Calculated properties

At the DFT-LDA level, barium oxide (BaO) in P4/nmm, #129 shows a computed band gap of 3.35 eV. As measured, BaO (rocksalt, Fm-3m) has a band gap of 4.0 eV. According to GGA-PBE, scandium indium gallium oxide (ScInGa2O6) in R3, #146 has an energy of formation of -2.15 eV/atom. At the GGA-PBEsol level, scandium yttrium nitride (ScYN2) in P3m1, #156 (lattice parameters set to ScInN2 values) shows a mean electron mass of 0.61 m_e. At the PBE+D3(BJ) level, GeSSe in P3m1, #156 (under biaxial strain of -2.4% in the (0001) plane) shows a computed band gap of 0.00 eV.